First-principles data

Cu2CdSnO4 (copper cadmium tin oxide) (P-3m1), external pressure of 8 GPa | DFT (PBEsol) | V/N: 13 Å³/atom
BiAlO2Te (I4mm) | DFT (r2SCAN) | V/N: 19 Å³/atom
GeSi6C (Pm), +1% biaxial strain parallel to (010) | DFT (PBEsol) | E_strain: 2.249 meV atom⁻¹ | average in-plane stress (tensile positive): 2.104 GPa
intermetallic PdNi (Fd-3m) | DFT (PBE) | magnetic moment: 0.5 Bohr magnetons per atom
Al2SeS, nanosheet, +1.5% in-plane biaxial strain | revPBE | ionisation energy: 5.6 eV
GeSiO4 (Cmmm), +3% uniaxial deformation along [010] | DFT (PBEsol) | maximum first-shell Si–neighbour separation r_max: 1.814 Å | mean lateral strain ε_lat: -0.215 %
Cr4NiP (chromium nickel phosphide) (P4/mcc) | DFT (PBE) | unit-cell parameter a: 5.457 Å | c-axis length: 4.633 Å
intermetallic RuIr3Ni2 (P3m1) | DFT (PBEsol) | V/N: 13 Å³/atom